Simulation summary

Y2Zn2TaN5 (P2_1/m) | r2SCAN+rVV10 | density: 6.91 g/cm³ | energy above the convex hull of competing phases: 9 meV/atom | atomisation energy per atom: 5.68 eV per atom
AlRuO3 (P2/c) | r²SCAN | density: 6.11 g/cm³ | energy above the convex hull of competing phases: 132 meV/atom | atomisation energy per atom: 5.74 eV per atom
SrFe2S4 (I422) | r²SCAN | bulk modulus K: 39 GPa
Lu2Pd3S6 (Im-3m) | rev-vdW-DF2 | net magnetic moment μ: 0.00 μB per atom